| crystal | space group | system | theory | remark | computed band gap [eV] | experiment |
|---|---|---|---|---|---|---|
| cubic Cs₂ThBr₆ (cesium thorium bromide) | Fm3̄m, cubic | - | r2SCAN+SOC | - | 4.27 | - |
| Y5SiSe5 | C2/m | (100) surface, 6.1 Å film | HSE12 | - | 0.00 | - |
| Al | R-3m | (10-11) surface, 12.2 Å film | HSE06 | - | 0.00 | bulk Al (Fm-3m): band gap = 0 eV (a metal, no gap) |
| (100)-oriented orthorhombic Ca-Zn compound Ca₂Zn₃ surface | Immm, orthorhombic | 6.6 Å thick film | HSEsol | - | 0.00 | - |
| tetragonal BaIrRhP₂ (barium iridium rhodium phosphide) | I4̄m2, tetragonal | (100) surface, 5.9 Å thick film | HISS | - | 0.00 | - |
| hexagonal ZrSeTe | P6₃mc, hexagonal | - | HSE06+D3(BJ) | doubtful | 0.23 | - |
| MnP-type PdSi | Pnma | (110) surface, 5.8 Å film | PBEsol | - | 0.00 | bulk PdSi (B31, Pnma): band gap = 0 eV (a metal, no gap) |
| DyCuSb2 | P4/nmm | (100) surface, 4.3 Å film | PBEsol | - | 0.00 | - |
| (100)-oriented tetragonal Sc₂GeTe₄ surface | I4̄m2, tetragonal | 8.7 Å thick film | HSEsol | - | 1.15 | - |
| TiWO5 | Cm | (010) surface, 3.8 Å film | r2SCAN | - | 2.98 | - |
| Y-Co compound Y₃Co₂ | - | film, in (0001) orientation,, thickness ≈ 12 Å, La substituted for the outermost Y | HSEsol | - | 0.00 | - |
| CoNiZnGe | F-43m | (110) surface, 6.0 Å film | BEEF-vdW | - | 0.00 | - |
| Sr2UCu2S5 | C2/m | (010) surface, 7.8 Å film | PBEsol | doubtful: the gap is so narrow that the bands may be crossed or inverted | 0.06 | - |
| KNaC2 | Pnma | (010) surface, 8.2 Å film | HSE06 | - | 4.57 | - |
| Na2CdBrCl3 | Amm2 | - | r2SCAN | - | 4.03 | - |
| hexagonal Fe₃As (iron arsenide) | P6₃/mmc, hexagonal | (101̄0) surface, 8.7 Å thick film | HSE03 | - | 0.00 | - |
| orthorhombic Mg₂ZnSi (magnesium zinc silicide) | Amm2, orthorhombic | (010) surface, 9.7 Å thick film | BLYP | - | 0.00 | - |
| Bi2Sb2STe5 | P2/m | - | HSE06+D3(BJ) | - | 0.50 | - |
| Ba5Ca | Amm2 | (010) surface, 4.3 Å film | r2SCAN | - | 0.00 | - |
| (110)-oriented tetragonal Yb-Pb compound YbPb surface | P4/mmm, tetragonal | 7.5 Å thick film | HISS | - | 0.00 | - |
| (112̄0)-oriented rhombohedral YLaSeS surface | R3m, rhombohedral | 12.1 Å thick film | r2SCAN | - | 0.00 | - |
| hexagonal Ti-Zn-Ga compound TiZnGa | P6̄m2, hexagonal | - | HSEsol | - | 0.00 | - |
| (010)-oriented double perovskite CoCa₂TeO₆ surface | - | 11.2 Å thick film | r2SCAN | - | 0.88 | - |
| InAlAsSb | Pmmn | - | HSE06 | - | 0.00 | - |
| Cu2CdGeSTe3 | Cm | - | r2SCAN | - | 0.21 | - |
| rhombohedral Ti₄C (titanium carbide) | R3̄m, rhombohedral | - | MS1 | - | 0.00 | - |
| orthorhombic WTiO₄ (tungsten titanium oxide) | P2₁2₁2, orthorhombic | - | HISS | - | 0.00 | - |
| (100)-oriented tetragonal Pd-Ni compound Pd₅Ni₂ surface | I4/mmm, tetragonal | 5.4 Å thick film | LDA | - | 0.00 | - |
| Ta8VMo | Cm | - | HSE06 | - | 0.00 | - |
| Hf6NiSe2 | P-62m | - | HSE06 | - | 0.00 | - |
| orthorhombic Zr₂MoGe₆ (zirconium molybdenum germanide) | C222, orthorhombic | (001) surface, 20.6 Å thick film | HSE06 | - | 0.00 | - |
| (100)-oriented tetragonal Cr-Fe-Ir compound CrFe₃Ir₄ surface | I4/mmm, tetragonal | 3.7 Å thick film | r2SCAN | doubtful | 0.00 | - |